Simulation summary

With PBEsol, we obtain for KGaGeSe₂S₂ in C2 an electron effective mass of 0.39 electron masses.
With WC, we obtain for AgBiF₄ in I4₁/amd an electron effective mass of 1.15 electron masses.
Calculations on rock-salt NaBr in Fm-3m (-1% uniaxial strain along [110]) with r2SCAN yield an electron effective mass of 0.33 electron masses.
With SCAN+rVV10, we obtain for YSeI in Pmmn (remark: doubtful) an electron effective mass of 0.65 electron masses.
With HSE06, we obtain for InAl₃P₃Sb in P3m1 (remark: doubtful) an electron effective mass of 0.21 electron masses.
With rVV10, we obtain for Zr₂SnS₆ in C2/m an electron effective mass of 0.61 electron masses.
With r2SCAN+D3(BJ)-ATM, we obtain for RbLiPdF₆ in P312 (remark: doubtful) an electron effective mass of 6.61 electron masses.
Calculations on Rb₃K₃OTe₂ in Fmm2 with WC yield an electron effective mass of 0.26 electron masses.
Calculations on Sc₂InYN₄ in R3̄m with r2SCAN yield an electron effective mass of 0.42 electron masses.
Calculations on MgZnTl₂F₆ in Fm3̄m with PBEsol yield an electron effective mass of 0.46 electron masses.
With r2SCAN, we obtain for LaBiO2S in I4mm an electron effective mass of 0.36 electron masses.
With HSE06, we obtain for Rb₃AuC₄N₄ in R3c (remark: doubtful: the cell isn't fully relaxed) an electron effective mass of 1.38 electron masses.
With MS0, we obtain for magnesium niobate in C2/m (remark: doubtful) an electron effective mass of 1.67 electron masses.
Calculations on K₂InGaH₄ in Amm2 with rSCAN yield an electron effective mass of 0.14 electron masses.
Calculations on TiRuFeGe in F4̄3m with TASK (remark: doubtful) yield an electron effective mass of 1.14 electron masses.
Calculations on CaZn₅S₄Se₂ in P3m1 with HSE06 yield an electron effective mass of 0.21 electron masses.